{"formula": "Ir", "sg": "I4/mmm, tetragonal", "case": "substitutional Sc impurity, 1 in every 36 substituted", "xc": "r²SCAN+D3(BJ)-ATM+SOC", "substitutional energy [eV]": -2.45}
{"formula": "CuTi2Te4", "sg": "I41/amd, tetragonal", "case": "Ti-site Hf, 1 in every 8 substituted", "xc": "PET-OMat-S (machine-learned potential)", "substitutional energy [eV]": -0.29}
{"formula": "Ti3Zn3N", "sg": "Fd-3m, cubic", "case": "N-site B, 1 in every 4 substituted", "xc": "SevenNet-l3i5 (machine-learned potential)", "substitutional energy [eV]": 2.86}
{"formula": "MgZn3Se4", "sg": "P-43m", "case": "Sb substituting for Se, 1 in 16", "xc": "r²SCAN", "substitutional energy [eV]": 3.07}
{"formula": "KTaO3", "sg": "C2/m", "case": "Hf substituting for Ta, 1 in 6", "xc": "LDA", "remark": "doubtful: it includes the strain energy of another functional's geometry", "substitutional energy [eV]": 1.02}
{"formula": "CoB2SnO6", "sg": "R-3, rhombohedral", "case": "Sn-site Sb, 1 in every 4 substituted", "xc": "r²SCAN+rVV10", "substitutional energy [eV]": 2.45}
{"formula": "CrSeBr", "case": "Se-site Sb in a sheet, 1 in every 12 substituted", "xc": "r²SCAN", "substitutional energy [eV]": 2.45}
{"formula": "BaAg3Te3", "sg": "R-3, rhombohedral", "case": "Te-site I, 1 in every 12 substituted", "xc": "r²SCAN+SOC", "remark": "doubtful: it includes the strain energy of another functional's geometry", "substitutional energy [eV]": -1.15}
{"formula": "V8Zn", "sg": "I4/mmm", "case": "Mo substituting for V (next to 12 V and 2 Zn), 1 in 24", "xc": "r²SCAN", "substitutional energy [eV]": 0.06}
{"formula": "1T-TiS2", "case": "Ti-site Cd, 1 in every 9 substituted", "xc": "rev-vdW-DF2", "remark": "doubtful: it includes the strain energy of another functional's geometry", "substitutional energy [eV]": 4.95}
{"formula": "IrRhNi2", "sg": "I-4m2", "case": "Pd substituting for Rh, 1 in 9", "xc": "BEEF-vdW", "remark": "doubtful: it includes the strain energy of another functional's geometry", "substitutional energy [eV]": 0.49}
{"formula": "Mg2GaSbN4", "sg": "Pmn21, orthorhombic", "case": "Ga-site Co, 1 in every 4 substituted", "xc": "PET-OMat-S (machine-learned potential)", "substitutional energy [eV]": 2.61}
{"formula": "Cu2CdSnS2Se2", "sg": "Fmm2, orthorhombic", "case": "Sn-site Ga, 1 in every 4 substituted", "xc": "r²SCAN", "substitutional energy [eV]": -0.67}
{"formula": "stannite Cu2HgSiTe4", "case": "Te-site Sn, 1 in every 16 substituted", "xc": "vdW-DF3-opt2", "remark": "doubtful: it includes the strain energy of another functional's geometry", "substitutional energy [eV]": 1.05}
{"formula": "SrSnGe", "sg": "P3m1, trigonal", "case": "Sn-site Bi, 1 in every 9 substituted", "xc": "HSE", "remark": "doubtful: it includes the strain energy of another functional's geometry", "substitutional energy [eV]": 0.82}
{"formula": "Ga3PAsSb", "sg": "P3m1, trigonal", "case": "P-site Se (site 1 of 2), 1 in every 8 substituted", "xc": "LDA", "remark": "doubtful: it includes the strain energy of another functional's geometry", "substitutional energy [eV]": 0.06}
{"formula": "TaNbRu5Co", "sg": "P4/mmm, tetragonal", "case": "Co-site Fe, 1 in every 4 substituted", "xc": "r²SCAN", "remark": "doubtful", "substitutional energy [eV]": -0.48}
{"formula": "Mg12In3Ga", "sg": "P4/mmm, tetragonal", "case": "Mg-site Au (site 4 of 5), 1 in every 48 substituted", "xc": "optB88-vdW", "remark": "doubtful: it includes the strain energy of another functional's geometry", "substitutional energy [eV]": -0.81}
{"formula": "YCoGe", "sg": "P4/nmm, tetragonal", "case": "Y-site Zr, 1 in every 8 substituted", "xc": "GGA-PBEsol", "substitutional energy [eV]": 0.17}
{"formula": "SrY2Al9", "sg": "R-3m, rhombohedral", "case": "Sr-site Zr, 1 in every 4 substituted", "xc": "GGA-PBEsol", "substitutional energy [eV]": 0.75}
{"formula": "V2GaC MAX phase", "case": "Ga-site Li, 1 in every 8 substituted", "xc": "GGA-PBEsol", "substitutional energy [eV]": 1.24}
{"formula": "Sr2IrNi3Sn4", "sg": "P-4m2", "case": "Pd substituting for Ni (4-fold site), 1 in 12", "xc": "r²SCAN", "substitutional energy [eV]": -1.01}
{"formula": "black P", "sg": "Cmce", "case": "Cl substituting for P, 1 in 24", "xc": "LDA", "remark": "doubtful: it includes the strain energy of another functional's geometry", "substitutional energy [eV]": 0.94}
{"formula": "Rb2B2Se7", "sg": "P-1, triclinic", "case": "B-site Al, 1 in every 8 substituted", "xc": "MACE-MPA-0 (machine-learned potential)", "substitutional energy [eV]": -1.53}